Calculations on a substitutional Zn impurity at the Sn site in rutile tin dioxide (charge -1, spin 1/2, about Cs symmetry, nucleus: Sn with 6 O at 2.06 to 2.07 Å, 4.8 Å from the atom with the most spin, mean of 2 alike) with HSE06 hybrid DFT (remark: the isotropic part lacks core polarization) yield a principal ¹¹⁹Sn hyperfine coupling constant of smallest magnitude of 10.9 MHz, an A(¹¹⁹Sn) principal value (middle in magnitude) of 13.1 MHz and a principal ¹¹⁹Sn hyperfine coupling constant of largest magnitude of 13.2 MHz.
Calculations on S on O's site next to Sn on Hf's site in monoclinic HfO2 [P21/c] (charge -1, spin 1/2, on the O site with 3 Hf at a mean 2.08 Å, about C1 symmetry, nucleus: Sn with 4 O at 2.04 to 2.27 Å and 1 S at 2.38 Å, part of the defect and with the most spin) with HSE06 hybrid DFT (remark: this charge is never the stable one; the isotropic part lacks core polarization) yield a principal ¹¹⁹Sn hyperfine coupling constant of smallest magnitude of -21575 MHz, an A(¹¹⁹Sn) principal value (middle in magnitude) of -21609 MHz and a principal ¹¹⁹Sn hyperfine coupling constant of largest magnitude of -21804 MHz.